When rutile SnO2 (P42/mnm) (+3% biaxial strain in the (001) plane) is calculated with rigid-ion Morse (force field), the lowest zone-center optical phonon frequency (negative if imaginary) is 165.2 cm^-1.

When wurtzite AlSb (uniaxial strain ε = -0.75% along [0001]) is calculated with revPBE+D3(BJ), the lowest zone-center optical phonon frequency (negative if imaginary) is 42.97 cm^-1.

We ran DFT-r2SCAN on Pb2CGe (P3m1) and found that its lowest zone-center optical phonon frequency (negative if imaginary) is 32.65 cm^-1.

When Mg7S5Se2 (I-4m2) is calculated with SevenNet-l3i5+D3(BJ) (machine-learned potential), the lowest zone-center optical phonon frequency (negative if imaginary) is 44.26 cm^-1.

We ran SevenNet-l3i5 (machine-learned potential) on Pd3Ru (Pm-3m, cubic) and found that its lowest zone-center optical phonon frequency (negative if imaginary) is 110.3 cm^-1.

We ran optB88-vdW on GaP (P63/mmc, hexagonal) and found that its lowest zone-center optical phonon frequency (negative if imaginary) is -133.7 cm^-1.

When InS (C2/m, monoclinic) ((010) biaxial strain, ε = +2%) is calculated with CHGNet 0.3.0+D3(BJ) (machine-learned potential) (remark: doubtful: it relaxed to a cell whose proportions differ from the given one's by over 8%), the lowest zone-center optical phonon frequency (negative if imaginary) is 20.37 cm^-1.

When ordered PdGe0.25Si0.75 (R3, rhombohedral) is calculated with PET-OMat-S (machine-learned potential), the lowest zone-center optical phonon frequency (negative if imaginary) is 66.72 cm^-1.